bikitaite (LiAlSi2O6·H2O) (P1) by DFT (r2SCAN) (remark: signs depend on the cell's orientation) => Pockels coefficient r11 0.73 pm/V, Pockels coefficient r53 -0.47 pm/V, Pockels coefficient r31 -0.39 pm/V, Pockels coefficient r63 0.32 pm/V, Pockels coefficient r23 0.25 pm/V, Pockels coefficient r41 0.23 pm/V